Calculated properties

compound & case & functional & remark & low end of the range for log10 of the rate of uptake on H-capped SiGe normalised to that on HfO2 at 150 °C & low end of the range for log10 of the rate of uptake on H-capped SiGe normalised to that on HfO2 at 250 °C & upper bound on log₁₀[r_uptake(H-terminated SiGe)/r_uptake(HfO2)] at T = 150 °C & upper bound on log₁₀[r_uptake(H-terminated SiGe)/r_uptake(HfO2)] at T = 250 °C \\
\hline
Si0.5Ge0.5(100)-(2×1), with one H on each dimer atom versus amorphous HfO2 with 6.7 OH per nm² & initial uptake of tetrakis(dimethylamido)hafnium after the inhibitor (dimethylamino)trimethylsilane (100 Pa; a full layer wherever it stays), precursor at 10 Pa & transition-state theory on HSE06-D3(BJ)//r2SCAN+rVV10 (no better than guessing on published processes) & r2SCAN+rVV10 missed its lab check on sticking probabilities; first steps on ideal surfaces, not a film's selectivity; one patch of a glass that a learned potential made; the limits are for a further step that takes 1 s or no time; this approach missed its lab check on selectivity; uptake on H-terminated SiGe may be too low; uptake on HfO2 is rough & 2.8 & 3.2 & 15.7 & 13.8 \\